DFT results

Task: estimate the HSE06-D3(BJ) on r²SCAN+rVV10 geometries result for a bilayer of α-In2Se3-type In2S3 (fourfold side down) on α-In2Se3-type In2S3 (fourfold side up) midway between AcBbA BcCaB and AcBbA CaAbC stacking (at +4% biaxial strain, sites lettered from the bottom, anions in capitals) (remark: not checked against measurements; sensitive to the layer spacing, which this method didn't relax).
Answer: energy relative to AcBbA BcCaB stacking 38.71 meV per unit cell